DFT results

When monoclinic KSbS (space group #11) is calculated with DFT (r2SCAN), the calculated direct gap E_g,dir is 0.725 eV.
We ran AM05+SOC on monoclinic HfVS4 (space group #10) and found that its average DOS within approximately ±0.2 eV of the Fermi level is 0.546 states/eV per atom, its maximum local spin moment is 1.052 Bohr magnetons and its magnitude of the largest atomic orbital magnetic moment is 0.024 Bohr magnetons.
When monoclinic SrV2O6 (space group #12) ((010) biaxial strain, ε = +2.4%) is calculated with DFT (r2SCAN), the unit-cell parameter a is 9.519 Å, the cell length b is 3.619 Å, the unit cell dimension c is 7.573 Å, the calculated density is 3.853 g cm⁻³, the average nearest-neighbor distance is 1.797 Å and the distance from Sr to its farthest first-shell neighbor is 2.519 Å.
We ran HSEsol on orthorhombic MgLa2 (space group #63) and found that its calculated electronic band gap is 0.00 eV.
We ran PET-MAD-S 1.6+D3(BJ) (machine-learned potential) on monoclinic GeSiCSn (space group #9) (pressurized to 5 GPa) (remark: without LO-TO splitting) and found that its highest Γ-point phonon frequency is 767 cm⁻¹.
We ran DFT-PBEsol on orthorhombic Sc4Sb3Se (space group #25) and found that its lowest zone-centre optic mode frequency (negative when imaginary) is 74.19 cm⁻¹.
When orthorhombic MgLaScCd (space group #44) is calculated with DFT (r2SCAN), the average DOS within approximately ±0.4 eV of the Fermi level is 1.000 states/eV per atom and the maximum zone-centre vibrational frequency of the computational cell is 214.2 cm⁻¹.
We ran TASK on trigonal Cs4Sn3PbSb4 (space group #156) and found that its calculated direct gap E_g,dir is 0.745 eV.
We ran PBEsol+D3(BJ) on tetragonal MgCdZn2S4 (space group #111) ((001) biaxial strain, ε = +1%) and found that its cell volume per atom is 20.8 Å3/atom.
We ran PET-OMat-S (machine-learned potential) on hexagonal MgCdSSe (space group #186) and found that its cell volume per atom is 26.4 Å3/atom.
We ran DFT (r2SCAN) on orthorhombic K2Ag2ZrS4 (space group #21) and found that its directional harmonic mean hole mass ⟨1/m_h*⟩⁻¹ is 0.856 m_0.
We ran WC on ThCr2Si2-type LaCo2P2 (space group #139) and found that its magnetization M is 0.21 Bohr magnetons per atom. In experiments on LaCo2P2 (I4/mmm), the saturation moment per atom is 0.156 μB (tetragonal, magnetic measurement).
When tetragonal Sr2PtAu (space group #123) is calculated with DFT-PBEsol, the formation enthalpy is -0.68 eV atom⁻¹.
When MoSi2-type Ti2Zn (space group I4/mmm) is calculated with SCAN, the cell volume per atom is 15.9 Å3/atom.
We ran hybrid DFT (HSE06) on Al2BAs3 (space group I-4m2) (at 2 GPa) and found that its calculated direct gap E_g,dir is 1.665 eV.
When orthorhombic CuP (space group #63) (using the RuP cell parameters) is calculated with DFT (r2SCAN) (remark: doubtful), the Fermi-surface average of v_F is 7.023 10⁵ m/s.